Calculated properties

GaPd<sub>8</sub>Te<sub>2</sub>(010) [P-1, triclinic], 12.0 Å film
functional: rev-vdW-DF2
work function: 4.62 eV

Ta2AgAl3 [P63/mmc], (10-10) surface, 13.4 Å film
functional: r2SCAN+SOC
work function: 4.27 eV

WTiN<sub>2</sub>(11-20) [P3m1, trigonal], 4.6 Å film
functional: r2SCAN+D3(BJ)
work function: 3.52 eV

Ru<sub>6</sub>Hf<sub>2</sub>C(111) [Fm-3m, cubic], 4.6 Å film
functional: HSE06
work function: 4.52 eV

TlSr, (110) thin film, about 8 Å thick, with Li for the outermost Sr
functional: MS1
work function: 3.42 eV

Al<sub>2</sub>GaPAs<sub>2</sub>(100) [Immm, orthorhombic], 7.2 Å film
functional: vdW-DF3-opt2
work function: 5.13 eV

Ag<sub>3</sub>PtMg<sub>2</sub>O<sub>6</sub>, (010) thin film, about 14 Å thick ({11-20} on the underlying hexagonal axes), with Ca for the outermost Mg
functional: HISS
work function: 4.52 eV

Cu<sub>2</sub>UAs<sub>2</sub>(11-20) [P-3m1, trigonal], 6.0 Å film
functional: PBEsol
work function: 3.85 eV

PtCaSi(001) [P2<sub>1</sub>3, cubic], 9.5 Å film
functional: r2SCAN
work function: 3.80 eV

GaCu<sub>2</sub>Y<sub>3</sub>Mg<sub>3</sub>(10-10) [P-62m, hexagonal], 6.4 Å film
functional: HISS
work function: 3.06 eV

Ni<sub>3</sub>Pt(10-10) [R-3m, rhombohedral], 5.3 Å film
functional: HISS
work function: 4.58 eV

Rh<sub>2</sub>IrTi<sub>3</sub>(110) [P4/mmm, tetragonal], 8.2 Å film
functional: r2SCAN
work function: 4.36 eV

Cu<sub>3</sub>SbTe<sub>4</sub>(100) [I-42m, tetragonal], 9.0 Å film
functional: PBEsol
work function: 4.90 eV

Sr2IrN2 [I4/mmm], (001) surface, 12.4 Å film
functional: r2SCAN
work function: 1.50 eV

Nb<sub>2</sub>TiHfGe<sub>2</sub>(100) [I4mm, tetragonal], 3.8 Å film
functional: r2SCAN
work function: 3.86 eV

Ga<sub>5</sub>Co<sub>6</sub>Hf(010) [Cmmm, orthorhombic], 6.1 Å film
functional: HSE06
remark: doubtful
work function: 4.59 eV

CuPtLa<sub>3</sub>(010) [C2/m, monoclinic], 6.1 Å film
functional: PBEsol
work function: 2.94 eV

AuRu<sub>2</sub>Y<sub>3</sub>(110) [P4/mmm, tetragonal], 7.2 Å film
functional: r2SCAN+D3(BJ)+SOC
work function: 3.72 eV

AlTa<sub>2</sub>C MAX phase(10-10) [P6<sub>3</sub>/mmc, hexagonal], 5.3 Å film
functional: HSEsol+SOC
work function: 4.40 eV

CuRuMo<sub>2</sub>(110) [P4mm, tetragonal], 4.5 Å film
functional: SOGGA
work function: 4.61 eV

Zn<sub>4</sub>Ag<sub>3</sub>Pt(110) [P4/mmm, tetragonal], 4.1 Å film
functional: HSE06
remark: doubtful
work function: 4.35 eV

Ir<sub>2</sub>Nb(001) [I4<sub>1</sub>/amd, tetragonal], 12.0 Å film
functional: N12
work function: 4.54 eV

ZrHfN(11-20) [P3m1, trigonal], 8.1 Å film
functional: HSE06
work function: 2.98 eV

CaBaGe(100) [Pnma, orthorhombic], 12.7 Å film
functional: r2SCAN
remark: doubtful
work function: 3.60 eV